SrAlS2F (P4/mmm) by DFT (LDA) => ΔE<sub>f</sub> -2.38 eV/atom